{"formula": "clean Ru(0001)", "case": "surface Ru atom (bonded to 9 Ru, and to B and Cl of the adsorbate; 0.1 Å above the adsorbate-free surface's top heavy atom; one of 2 alike) beside reacted BCl3 (split into BCl2 (on Ru) and Cl (on Ru)), surface coverage 0.99 nm⁻²", "xc": "PBEsol ΔSCF on r²SCAN+rVV10 geometries", "remark": "its lab check passed, but had no case like this; other products may be lower", "core-level Ru 3d5/2 binding energy (from the Fermi level, calibrated to one measured line) [eV]": 279.80, "core-level Ru 3d5/2 binding-energy shift (relative to the substrate's own line) [eV]": -0.19}